HSE06 hybrid DFT gives a film, in (100) orientation, of Fe₁₀Si (about 10 Å thick, with Co for the outermost Fe) a magnetic moment of 2.49 μB per atom.